Simulation summary

Within DD-RSH-CAM, chalcopyrite ZnGeP2 is found to have a calculated largest gap near EF of 1.849 eV and a calculated E_LUMO − E_HOMO of 1.849 eV. In the lab, it shows a band gap of 2.2 eV (chalcopyrite, 0 K, direct).
Neutral Cd_Si in thenardite-type Cd2SiO4 (cell size N_atoms = 28) was studied in B1WC, where its calculated largest gap near EF equals 1.475 eV, its calculated E_LUMO − E_HOMO equals 0.166 eV, its total spin moment per cell equals 2 μB and its largest single-site spin moment (m_max) equals 0.298 μB.